Computed values

formula & system & theory & remark & energy required to remove the O atom to a free neutral atom at fixed defect charge 0 [eV] & energy required to remove the O atom to a free neutral atom at fixed defect charge -1 [eV] & binding energy relative to an isolated O atom with the Fermi level at midgap of 4H-SiC (positive = bound) [eV] & O binding energy E$_b$ (free-atom reference, positive if bound, E$_F$ at the 4H-SiC CBM) [eV] \\
\hline
Si dangling bond with three C neighbors and an added O atom near the polar 4H-SiC/SiO$_2$ interface in model 3 & at a depth of 0.7 Å in 4H-SiC, measured from interface 1 between its Si face (0001) and SiO$_2$ & HSE06 hybrid DFT & one site in one model; the site was built around H, so may be tight; a lower structure may be missing; not checked against measurements & 4.71 & 6.73 & 5.46 & 6.73 \\